First-principles data

formula  symmetry  system  measured  theory  remark  formation energy [eV/atom]
ZnSiN2  R-3m, no. 166  -  -  PET-OMat-S (machine-learned potential)  -  -0.37
Ti4Mo2AlSn  R-3m, no. 166  -  -  vdW-DF-C09  -  -0.31
TaPt3  Pm-3m, no. 221  -  -  GGA-PBEsol  -  -0.55
Ni2TlSe2  I4/mmm  -  -  LDA  -  -0.19
CrSO6  P4mm, no. 99  -  -  r2SCAN+rVV10  -  -1.04
HfWO4  Pc, no. 7  -  -  GGA-PBEsol  -  -2.58
MgSO4  Cmcm  -  formation enthalpy = -1284.9 kJ/mol (298 K)  GGA-PBEsol  -  -2.05
Cs2AuO4  I4/mmm, no. 139  -  -  GGA-PBEsol  doubtful  -0.50
RuNiGe2  P21, no. 4  -  -  GGA-PBE  -  -0.27
PtPdNi2Ge4  Pm, no. 6  -  -  GGA-PBEsol  -  -0.44
InGa3Al2P6  Pm, no. 6  -  -  GGA-PBEsol  doubtful: it includes the strain energy of another functional's geometry  -0.41
P4O4SeTe  C2/m, no. 12  -  -  MACE-MPA-0 (machine-learned potential)  doubtful: it includes the strain energy of another functional's geometry  -0.69
NiBr2  P-3m1, no. 164  initial structure: 1T (octahedral)  formation enthalpy = -212 kJ/mol (CdI2 type)  rev-vdW-DF2  -  -0.60
Ga4Al2N5P  P3m1, no. 156  -  -  SevenNet-0 (machine-learned potential)  -  -0.64
AuSbSe2  C2/m, no. 12  -  -  GGA-PBE  -  -0.07
hexagonal CdTe  -  -  CdTe (zincblende, F-43m): formation enthalpy = -22.1 kcal/mol, or -0.479 eV/atom  PET-OMat-S (machine-learned potential)  -  -0.46
C14 Laves phase HfCr2  -  -  -  WC  -  -0.09
MgHgZnO3  P3m1, no. 156  -  -  SevenNet-l3i5 (machine-learned potential)  -  -1.33
ScInGa2O6  R3, no. 146  -  -  SevenNet-l3i5 (machine-learned potential)  -  -2.14
TiSiN2O  Cc, no. 9  -  -  GGA-PBEsol  -  -1.76
CuAu-I ordered In0.5Ga0.5As  P-4m2, no. 115  -  -  PBE+D3  -  -0.29
HfNbTi2Si4  Pmmm, no. 47  -  -  PET-OMat-S (machine-learned potential)  doubtful: the cell's symmetry or starting geometry may have kept it from a lower structure  -0.45
PdNiSi2  P21/m, no. 11  -  -  MACE-MPA-0 (machine-learned potential)  -  -0.52
LaFe2B2  Fddd, no. 70  -  -  GGA-PBE  -  -0.32
ScSb3Se2Te4  R3m, no. 160  -  -  LDA  -  -0.47
In4GaBAs6  Cm, no. 8  -  -  PET-OMAD-S (machine-learned potential)  -  -0.05
TiSiO4  Pmma, no. 51  -  -  GGA-PBE  -  -2.91
ZnCdSnO3  P4mm, no. 99  -  -  LDA  doubtful: it includes the strain energy of another functional's geometry  -1.05
SrCaCd4P4  C2/m  -  -  GGA-PBEsol  -  -0.60
AgGaSeTe  R3m, no. 160  -  -  PBE+D3(BJ)  -  0.00
AuIn2  P-3m1  -  AuIn2 (Fm-3m): formation enthalpy = -18 kcal/mol, or -0.26 eV/atom (298.15 K)  PET-OMat-S (machine-learned potential)  doubtful: it relaxed to a cell whose proportions differ from the given one's by over 8%  -0.15
Sr2LaRuO6  R-3  -  -  GGA-PBEsol  doubtful: it includes the strain energy of another functional's geometry  -2.46